First-principles data

Calculations on a molybdenum dopant on a ruthenium site (Mo_Ru) in B20 RuSi (1 in 16) with r2SCAN yield a lattice constant a of 4.717 Å, a mean distance from the doped site to its 13 nearest neighbours of 2.714 Å and a change in volume per atom of 0.549 %.